DFT results

DFT-r2SCAN predicts that Ni2 Pd2 Pt3 [#160] has a net magnetization of 0.39 μB per atom. vdW-DF-cx predicts that Ca1 Fe1 O1 S1 [#36] (-1% biaxial strain parallel to (001)) has a net magnetization of 0.00 μB per atom. DFT-PBE gives BaSrRu2O6 [Imm2] a net magnetization of 0.35 μB per atom. DFT-PBE gives Cr1 F12 K4 Pt1 [#166] (+1.5% biaxial strain parallel to (0001)) a net magnetization of 0.11 μB per atom. DFT-PBE predicts that Ga1 Ni2 Y1 [#62] has a net magnetization of 0.00 μB per atom. PBE+D3(BJ) gives Sn3VS8 [Pmm2] a net magnetization of 0.07 μB per atom. DFT (LDA) predicts that Fe4 Ta1 Y1 [#187] (spin-polarized, FM) has a net magnetization of 0.95 μB per atom. PBEsol0 gives Al1 Bi2 Fe1 O6 [#146] (+3% biaxial strain parallel to (0001)) (remark: not the ground state) a net magnetization of 0.50 μB per atom. DFT-r2SCAN predicts that Tl4FeF7 [F-43m] has a net magnetization of 0.42 μB per atom. DFT-PBEsol gives Fe3 Pd2 Re3 [#38] a net magnetization of 0.47 μB per atom. MS2 predicts that Co2 Mo1 Rh1 [#156] has a net magnetization of 0.85 μB per atom. DFT (LDA) gives La1 Mn1 P1 S1 [#129] (pressurized to 8 GPa) a net magnetization of 0.38 μB per atom. DFT-PBE predicts that Cl10 Co1 Cs6 Zn1 [#121] has a net magnetization of 0.17 μB per atom. RPBE gives Co3 Ru1 [#65] a net magnetization of 1.39 μB per atom. DFT-PBE predicts that Mo1 S8 V1 W2 [#156] (pressurized to 1 GPa) has a net magnetization of 0.06 μB per atom. LAK gives Ba2 Fe1 Nb1 O6 [#123] a net magnetization of 0.48 μB per atom.